Computed values

Formula	Symmetry	Case	Method	Remark	Result
trigonal AgAlS2	No. 156	Pb_Al, 1 out of 9	r²SCAN	-	lattice parameter a 3.582 Å; c lattice constant 6.829 Å; ⟨d⟩ from the doped site to its 6 NNs 2.723 Å; per-atom volume change ΔV/V_0 3.380 %
hexagonal ScNi6Si6	No. 191	Pt_Ni, Pt doping level: 16.7%	GGA-PBEsol	-	DOS within ~0.4 eV of E_F 0.461 states/eV per atom
hexagonal Hf2N2Se	No. 194	Si_N, 1 out of 16	GGA-PBEsol	doubtful	net μ_spin per cell 0.237 μ_B; largest atomic spin magnetic moment 0.039 μ_B
Al7InP8	P-3m1	-	r²SCAN	-	E_form -0.35 eV per atom
trigonal LiCeCu2P2(11-20)	No. 164	slab thickness = 7.9 Å	optPBE-vdW	-	DOS within ~0.2 eV of E_F 1.094 states/eV per atom; spin polarization near the Fermi level 88.22 %; largest atomic spin magnetic moment 0.955 μ_B
TiSi3TaC5	P3m1	W substituting for Ta, 1 in 4	r²SCAN	-	lattice parameter a 3.175 Å; c lattice constant 13.29 Å; ⟨d⟩ from the doped site to its 4 NNs 2.000 Å; per-atom volume change ΔV/V_0 -0.593 %
Sn3PtS8	R-3m	sheet, 2 layers	rev-vdW-DF2	-	electron affinity (EA) 5.34 eV
monoclinic Tl2PbZrS4	No. 15	Zr_Pb (q = 0), simulation box of 32 atoms	HSE	doubtful: the moment doesn't fit the electron count, so bands are partly filled on this k-mesh	computed largest eigenvalue gap in the neighborhood of the Fermi level 0.760 eV; computed energy gap between occupied and unoccupied states 0.000 eV; net μ_spin per cell 1.5 μ_B; largest atomic spin magnetic moment 0.499 μ_B
YHSe2	-	Va_Y (q = 0) in a sheet, simulation box of 32 atoms	r²SCAN	-	net μ_spin per cell 1 μ_B; largest atomic spin magnetic moment 0.153 μ_B
orthorhombic RbKS(010)	No. 62	slab thickness = 9.9 Å	r²SCAN	-	electron affinity (EA) 1.02 eV
orthorhombic BaGa2B2O7	No. 63	Va_B (q = 0), simulation box of 24 atoms	SCAN+rVV10	-	computed largest eigenvalue gap in the neighborhood of the Fermi level 2.824 eV
tetragonal CoPdSi	No. 129	Al_Si, 1 out of 8	MACE-MPA-0 (machine-learned potential)	-	ΔE_sub 0.55 eV
tetragonal BaLaTe2	No. 123	Va_La (q = 0), simulation box of 32 atoms	HSE	doubtful	DOS within ~0.4 eV of E_F 0.269 states/eV per atom
ZrCuSn	P63mc	(11-20) surface, 4.4 Å film	HSE	-	computed E_g 0.00 eV
trigonal GaAlP2	No. 156	H_i (q = 0), 36-atom simulation cell, with respect to the elemental phases	r²SCAN+rVV10	doubtful: it includes the strain energy of another functional's geometry	defect formation energy 2.03 eV
Cr3Si-type Nb3Al	-	Au_Nb, 1 out of 24	MS-B86bl	doubtful: it includes the strain energy of another functional's geometry	ΔE_sub -0.84 eV